oxygen vacancy near the interface of silicon (110) with SiO₂ (a-SiO₂ side, 3.4 Å from interface 2, site with 2 Si nearest neighbors) was studied in HISS (remark: one site in one model; one charge is only metastable; the carrier is trapped on other atoms nearby; its rebonding leaves an atom further out short of a bond; the same calculation in HSE06 missed its lab check), where its defect level (+1/0) above E_V of silicon equals -0.54 eV.